Calculated properties

We ran HSE06 ΔSCF on r2SCAN+rVV10 geometries on a surface O atom (bonded to Hf, and to Ga of the adsorbate; accepting an H bond from O; level with the adsorbate-free surface's top heavy atom) beside the adsorbed product of the step O-H* + Ga(NMe2)3 → O-Ga(NMe2)2* + HNMe2 on surface-hydroxylated m-HfO<sub>2</sub>(-111) (2.3 OH_t and 2.3 OH_br per nm²) (surface coverage 0.76 nm⁻²) (remark: its lab check passed, but had no case like this; the product may have lower forms) and found that its E<sub>B</sub>(O 1s) (adsorbate-free surface E<sub>vac</sub> = 0, calibrated to one experimental line) is 534.68 eV and its oxygen 1s core-electron binding energy shift (ΔCEBE) from the same level in the substrate is -0.52 eV. When Ge (Fd-3m) doped with 0.781 at.% substitutional Mg (3.4×10²⁰ cm⁻³) (periodically repeated neutral dopants, lattice constants fixed at the undoped r2SCAN values, no SOC, L-point conduction band edge) is calculated with TASK on r2SCAN geometries (remark: the same calculation in HSE06 missed its lab check; the band edge that is followed isn't the host's outermost in this method), the calculated carrier-induced bandgap shift at matched hole density (undoped host, uniform neutralising background) is 0.008 eV.